At the r²SCAN level, Al on In's site next to C on O's site in bixbyite In2O3 (Ia-3) (charge +4, C1 symmetry, local vibrational mode: the 5th highest of 7 found about its light atoms, mainly a stretch of O-Al) (remark: its lab check passed, but had no case like this; further local modes may be missing) shows a harmonic wavenumber of 767 cm-1, a harmonic wavenumber (¹³C in place of ¹²C at the defect's C) of 766 cm-1 and a harmonic wavenumber (¹⁸O in place of ¹⁶O at an O 1.75 Å from the defect's Al) of 739 cm-1.
At the PBE0-D3(BJ)//ωB97X-D3(BJ) level, the gas-phase reaction SiCl(CH3)3 + SiF(OH)(OSiH3)2 → Si(CH3)3(OSiF(OSiH3)2) + HCl (second reactant: a molecular model of a silanol beside a fluoride; surface modeled: silica) (remark: not checked against measurements) shows a reaction enthalpy at 298 K of -15.4 kJ/mol.
According to rev-vdW-DF2//r²SCAN+rVV10, the reaction SiH2(NEt2)2 → SiH(NEt2)2* + H* (SiH2(NEt2)2 = bis(diethylamino)silane) on pristine Mo(110) (supercell area of 1.12 nm²) (remark: not checked against measurements) has a reaction energy (from the separated reactants to the adsorbed products) of -3.36 eV.
At the r²SCAN on HSE06 geometries level, a N-for-Si substitution in zinc-blende Si0.5Ge0.5 (an ordered alloy, charge 0, spin 1/2, about Td symmetry, nucleus: Ge with 1 N at 2.13 Å and 3 Si at 2.44 Å, with the most spin, mean of 4 alike) (remark: the isotropic part lacks core polarization) shows an isotropic ⁷³Ge hyperfine coupling a of -38.7 MHz and an axial ⁷³Ge hyperfine coupling b (A∥ = a + 2b) of -3.40 MHz.